First-principles data

Ti<sub>3</sub>CN<sub>2</sub> in Immm, #71, (001) slab, slab thickness = 4.5 Å | DFT (PBE) | workfunction: 3.17 eV
Mg3Zn2O5 in C2/m, (100) surface, 17.5 Å film | DFT (PBE) | workfunction: 5.16 eV
W<sub>2</sub>GeSi<sub>3</sub> in Amm2, #38, (010) slab, slab thickness = 6.9 Å | DFT (PBEsol) | workfunction: 4.41 eV
NiCuSe2S2 in P2/m, (110) surface, 11.6 Å film | DFT (PBEsol) | workfunction: 5.01 eV
PdMg<sub>3</sub> in Pm-3m, #221, (111) slab, slab thickness = 7.2 Å | DFT (PBEsol) | workfunction: 4.02 eV
CsK<sub>4</sub> in C2/m, #12, (010) slab, slab thickness = 7.4 Å | WC | workfunction: 0.91 eV
CoNiB<sub>2</sub> in Amm2, #38, (110) slab, slab thickness = 5.2 Å | DFT (PBEsol) | workfunction: 5.40 eV
WN in P6<sub>3</sub>/mmc, #194, (10-10) slab, slab thickness = 9.8 Å | DFT (PBEsol) | workfunction: 4.58 eV; vs lab value: WN (phase not stated): work function 5 eV (capacitor top electrode material)